First-principles data

## tetragonal PbTiO3 [P4mm], +2.4% biaxial strain in the (100) plane
PBE0 results
calculated min. direct gap: 4.476 eV